formula & symmetry & functional & result \\
\hline
Rb$_3$CsHFBr$_2$ & Pm & EV93 & mean electronic relative permittivity 2.432; long-wavelength refractive index (mean over directions) 1.559 \\
AlRbBr$_5$Cl & P1 & r²SCAN & mean electronic relative permittivity 2.733; long-wavelength refractive index (mean over directions) 1.653 \\
BiSr$_2$SbO$_6$ & R$\bar{3}$ & r2SCAN+D4 & mean electronic relative permittivity 4.590; long-wavelength refractive index (mean over directions) 2.142; birefringence (extraordinary less ordinary index) -0.083 \\
Ca$_3$SbBrCl$_2$ & P4/mmm & GGA-PBEsol & mean electronic relative permittivity 4.944; long-wavelength refractive index (mean over directions) 2.224 \\